Computed values

- Ba2TaNbO6 [Fm-3m, #225]: TPSS (remark: doubtful: it includes the strain energy of another functional's geometry) mixing enthalpy with respect to Pm-3m BaNbO3 and Pm-3m BaTaO3 -11.44 meV per atom